| compound | system | method | remark | shortest bond length Cu-O [Å] | longest bond length Cu-O [Å] | bond length Cu-O (to the surface) [Å] | height above the adsorbate-free surface's top heavy atom [Å] |
|---|---|---|---|---|---|---|---|
| α-cristobalite SiO2(101) with 4.9 single silanols per nm² | Cu atom (in C5HCuF6O2; bonded to 2 O, and to O of the surface) of the adsorbed product of the step O-H* + Cu(hfac)2 → O-Cu(hfac)* + Hhfac, coverage 0.61 per nm² | r2SCAN+rVV10 | the product may have lower forms | 1.87 | 1.92 | 1.78 | 1.0 |